Within harmonic transition-state theory on RPBE//rev-vdW-DF2, the reaction CH3N* → CH2N* + H* on Mo(110) is found to have a log10 k_f(200 °C) in s⁻¹ of 7.2, a log10 k_f(300 °C) in s⁻¹ of 8.1, a log10 k_f(400 °C) in s⁻¹ of 8.7 and a log10(k_rev/s⁻¹) at 300 °C, per site at unit coverages of 7.3. the reaction CH2CH* → CH2* + CH* on Ir(111) was studied in harmonic transition-state theory on optB88-vdW//rev-vdW-DF2 (remark: the same calculation in rev-vdW-DF2 missed its lab check on barriers), where its log10 k_f(200 °C) in s⁻¹ equals 1.2, its log10 k_f(300 °C) in s⁻¹ equals 3.3, its log10 k_f(400 °C) in s⁻¹ equals 4.9 and its log10(k_rev/s⁻¹) at 300 °C, per site at unit coverages equals 0.9.